We ran r2SCAN+rVV10 on EuRbS2 [R-3m] and found that its magnetization is 0.61 T and its spin polarization at E_F is 100 %.